First-principles data

RPBE//rev-vdW-DF2 run on N2O(ads) → N2(ads) + O(ads) on Ru(0001) with 1.3 nm⁻² of preadsorbed 1,5-cyclooctadiene, 1.59 nm² cell, cod: 1,5-cyclooctadiene (remark: not checked against measurements) finished: reaction energy for separately adsorbed reactants and products = -2.99 eV
rev-vdW-DF2//r²SCAN+rVV10 run on NH2/NH-terminated a-Si3N4 (4.3 NH2 nm⁻², 4.3 NH nm⁻²), etch step (*N)3Si(NH2) + HF(g) + NH3(g) → (*N)2SiF(NH2) + *NH + NH3(g) (HF breaking the Si-N back bond, with NH3 as the proton's relay), at the silicon atom originally bound to nitrogen at 1.73, 1.73, 1.79 and 1.79 Å, with the 1.79 Å bond being cleaved, 1.16 nm² slab model (remark: not checked against measurements; its edge-sharing tetrahedra may be unusually reactive; one patch of a glass that a learned potential made; one site of one small amorphous model; other bonds change too; the product has a lower form; the surface is metastable, as it has a lower form) finished: reaction energy from separated reactants to separated products = -0.34 eV, ΔE_rxn from isolated reactants to adsorbed products (before desorption) = -0.64 eV
r²SCAN+rVV10//rev-vdW-DF2 run on SiHI2* → SiI2* + H* on Ru/Si-terminated RuSi(110) (CsCl-type) with 10.3 Si per nm² already adsorbed, slab area 0.97 × 10⁻¹⁴ cm² per cell (remark: not checked against measurements) finished: reaction energy for separately adsorbed reactants and products = -0.87 eV
r²SCAN+rVV10//rev-vdW-DF2 run on Ni(CH2CHCH)(a) → Ni(a) + CH2CHCH(a) on the NiAl(100) surface terminated by Al (remark: this method puts whole depositions too far uphill) finished: reaction energy for separately adsorbed reactants and products = 0.32 eV
r²SCAN on r²SCAN+rVV10 geometries run on amorphous hydrogenated silicon carbide (a-SiC:H) containing 42 at.% hydrogen (Si40C44H60 model), reaction Si-C + CH3OH → Si-OCH3 + H-C of one molecule with one Si-C bond, minimum from a search over such bonds (remark: the same calculation in r2SCAN+rVV10 missed its lab check on reaction energies; the glass is a bond-switching model) finished: reaction energy relative to the gas-phase molecule and the pristine glass (negative = exothermic) = -1.29 eV
optB88-vdW//rev-vdW-DF2 run on splitting of adsorbed HfBr2 into adsorbed HfBr and one bromine adatom on the silicon-terminated (210) face of HfSi (axis lengths b < c < a) (remark: this method puts whole depositions too far uphill) finished: reaction energy for separately adsorbed reactants and products = 1.00 eV
r²SCAN+rVV10//rev-vdW-DF2 run on PF* + * → F* + P* on Co/Si-terminated CoSi2(110), with * a surface site (remark: not checked against measurements) finished: reaction energy for separately adsorbed reactants and products = -1.45 eV
optB88-vdW//rev-vdW-DF2 run on HCOOH* → COOH* + H* on Ir(111) precovered with 2.9 CH2CHCH2/nm², slab area 1.03 × 10⁻¹⁴ cm² per cell (remark: not checked against measurements) finished: reaction energy for separately adsorbed reactants and products = -0.65 eV
r²SCAN+rVV10 run on SiO2 (amorphous, OH coverage 4.1 nm⁻²), reaction O-H* + O-Ti(C5Me5)(OMe)2* → (O)2Ti(C5Me5)(OMe)* + MeOH (later ligand exchange; following O-H* + Ti(C5Me5)(OMe)3 → O-Ti(C5Me5)(OMe)2* + MeOH; the grafted Ti is bonded to one O of the surface), simulation box cross-sectional area: 1.45 nm2 (remark: not checked against measurements; one patch of a glass that a learned potential made) finished: reaction energy to the separated products, at the best site found = 0.92 eV
RPBE//rev-vdW-DF2 run on surface step Si2H6* + Br* → SiH3SiH2* + HBr* on the Si/Ti-terminated (131) surface of C54 TiSi2, indexed with a < b < c (remark: not checked against measurements; an adsorbate has partly split) finished: reaction energy for separately adsorbed reactants and products = 1.08 eV
RPBE//r²SCAN+rVV10 run on TiN(111) capped by a complete NH layer occupying the next N layer's sites, reaction N-H* + BCl3 → N-BCl2* + HCl (first ligand exchange), slab model with a 0.93 nm² lateral cell (remark: not checked against measurements) finished: reaction energy from separated reactants to separated products = -0.15 eV, energy of reaction from isolated reactants to adsorbed products, before any product desorbs = -0.19 eV, desorption energy of the gaseous product = 0.03 eV
r²SCAN+rVV10 run on Si0.5Ge0.5(100)(2×1) with two H per dimer (one on each atom), etch step (*Ge)GeH3 → *GeH + GeH2(g) (GeH2 leaving; once the site has reacted with 2 H2), simulation box with 1.22 nm² in-plane area (remark: this method missed its lab check on desorption; may include the relief of strain in an etched pit; one random arrangement of the alloy) finished: energy of reaction to form the isolated products = 2.20 eV
RPBE//rev-vdW-DF2 run on the reaction Al(Me-amd)I2* → AlI2* + Me-amd* on Al-terminated Ni2Al3(10-11), Me-amd: N,N'-dimethylacetamidinate (remark: this method puts whole depositions too far uphill; an adsorbate has partly split) finished: reaction energy for separately adsorbed reactants and products = -0.87 eV
rev-vdW-DF2 on r²SCAN+rVV10 geometries run on amorphous Si:H at 10 at.% H concentration (cell composition H12Si108), reaction Si-H + HBr → Si-Br + H2 of one molecule with one Si-H bond, low-product site with a 1.5 Å Si–H bond, target Si bound to 1 H and 3 Si, leaving H bound to 1 Si (remark: the same calculation in r2SCAN+rVV10 missed its lab check on reaction energies; a learned potential made the glass; some cells of the glass have a lower form) finished: net reaction energy (zero at infinitely separated molecule and glass, byproduct evolved as free gas, exothermic negative) = -1.04 eV
ωB97M-V//r²SCAN+rVV10 run on hydroxylated hexagonal La2O3(0001), with 10.0 OH per nm², reaction O-H* + O-Ta(NtBu)(NEt2)2* → (O)2Ta(NtBu)(NEt2)* + HNEt2 (later ligand exchange; following O-H* + Ta(NtBu)(NEt2)3 → O-Ta(NtBu)(NEt2)2* + HNEt2; the grafted Ta is bonded to one O and one OH of the surface), 1.20 nm² cell (remark: not checked against measurements; may be largely strain; other bonds change too) finished: reaction energy ΔE_r to the isolated products = 1.38 eV, ΔE_rxn (adsorbed products, before desorption) = 0.18 eV, desorption energy of the gaseous product = 1.21 eV
RPBE//rev-vdW-DF2 run on NiCl2* + Si* -> NiCl* + SiCl* on Ni (111) (remark: this method puts whole depositions too far uphill) finished: reaction energy for separately adsorbed reactants and products = -0.27 eV